r²SCAN on HSE06 geometries gives C on O's site next to a vacancy of O in HfO2 (Pca21) (charge -1, spin 1/2, on the O site with 3 Hf at a mean 2.10 Å and the O site with 4 Hf at a mean 2.18 Å, about C1 symmetry, nucleus: O with 3 Hf at 2.06 to 2.16 Å, 2.09 Å from the atom with the most spin) (remark: this charge is never the stable one; the electron may be partly the host's own; in a test radical the isotropic part was over 25% off the all-electron value) an isotropic ¹⁷O hyperfine coupling a of -11.6 MHz and an axial ¹⁷O hyperfine coupling b (A∥ = a + 2b) of -3.09 MHz.

r²SCAN on HSE06 geometries predicts that Ga on Si's site next to N on O's site in alpha-quartz SiO2 (P3221) (charge 0, spin 1, about C1 symmetry, nucleus: O with 2 Si at 1.59 to 1.63 Å, 2.7 Å from the atom with the most spin) (remark: in a test radical the isotropic part was over 25% off the all-electron value) has an isotropic ¹⁷O hyperfine coupling a of -3.59 MHz and an axial ¹⁷O hyperfine coupling b (A∥ = a + 2b) of -1.37 MHz.